First-principles data

When Ca2U2O7 (#2) is calculated with HSE, the calculated least direct gap is 2.82 eV.

We ran r2SCAN+U+rVV10 on Cs2TiBr4 (I4/mmm) and found that its quadrupole coupling size (Ti) is 22.9 MHz and its highest NQR line (Ti) is 4.66 MHz.

When Sb3AsSe6 (#11) is calculated with r2SCAN+rVV10 (remark: elastically unstable), the density is 5.44 g/cm³.

We ran r2SCAN+rVV10 on CsInNbCl6 (C2/c) and found that its nearest neighbours (Nb–Cl) is 2.39 Å, its nearest neighbours (In–Cl) is 2.85 Å and its nearest neighbours (Cs–Cl) is 3.35 Å.

When Ba2MgGa2P4 (#12) is calculated with HSE, the calculated least direct gap is 1.19 eV and the calculated band gap with spin-orbit coupling is 0.91 eV.

When HgInSI (#156) is calculated with r2SCAN+rVV10, the nearest neighbours (In–S) is 2.55 Å, the nearest neighbours (Hg–In) is 2.66 Å and the nearest neighbours (Hg–I) is 2.97 Å.

We ran r2SCAN+rVV10 on C2H13NO12Se2U (#2) and found that its bulk over shear modulus is 2.11, its longitudinal sound speed is 3.57 km/s, its transverse sound speed is 1.93 km/s, its mean sound speed is 2.15 km/s, its Debye temperature is 295 K and its minimum lattice thermal conductivity is 0.88 W/(m K).

When AgHg2PaBr6 (#164) is calculated with r2SCAN+rVV10, the nearest neighbours (Pa–Br) is 2.72 Å, the nearest neighbours (Ag–Br) is 2.85 Å and the nearest neighbours (Hg–Br) is 3.82 Å.

We ran r2SCAN+rVV10 on La8Ir3PTe3 (#166) and found that its formation energy is -1.25 eV per atom.

When Y5Cu4Al (P4/mmm) is calculated with r²SCAN, the bulk modulus is 72 GPa.

When Li3FeO2F2 (#13) is calculated with r2SCAN+U, the energy above hull is 83 meV/atom and the density is 3.47 g/cm³.

We ran r²SCAN on Rh2MoO6 (P42/mnm) and found that its states at the Fermi level per eV per atom of its element (Rh 4d) is 0.58, its states at the Fermi level per eV per atom of its element (Mo 4d) is 0.32 and its states at the Fermi level per eV per atom of its element (O 2p) is 0.15.

When Mn2InCr3Se8 (#166) is calculated with HSE, the calculated least direct gap is 1.49 eV.

We ran r²SCAN on NbNi14Cu (#123) and found that its site moments (Nb) is -0.15 μB.

We ran r²SCAN on Mn2Pt6Zn (#136) and found that its sizes of spin moments (with spin-orbit coupling, Mn) is 3.97 μB.

When BaRhSi (#129) is calculated with r2SCAN+rVV10, the bulk modulus is 36 GPa.